DFT-PBEsol predicts that antisite disorder in Hf2Si [I4/mcm] (long-range order parameter 0.74, where 1 is ordered and 0 random) has a root-mean-square displacement of atoms from their ideal lattice positions of 0.29 Å and a maximum principal strain relative to the perfect crystal at equal volume, in any cell, ±2 percentage points of 1.4 %.
DFT-PBEsol predicts that randomly placed W atoms on Ir sites in Ir [Fm-3m] (5.8 per 100 lattice sites) has a root-mean-square displacement of atoms from their ideal lattice positions of 0.03 Å and a maximum principal strain relative to the perfect crystal at equal volume, in any cell, ±2 percentage points of 0.1 %.
DFT-PBEsol gives randomly distributed substitutional Mg on Ru sites in ruthenium [No. 194] (3.1 defects per 100 lattice sites) a root-mean-square displacement of atoms from their ideal lattice positions of 0.03 Å and a maximum principal strain relative to the perfect crystal at equal volume, in any cell, ±2 percentage points of 0.2 %.